DFT results

With vdW-DF-cx, we obtain for the (11-20) surface of CsSnSbBr6 (P312) (3.7 Å film) (remark: doubtful: it includes the strain energy of another functional's geometry) a specific surface energy of 0.21 J/m2.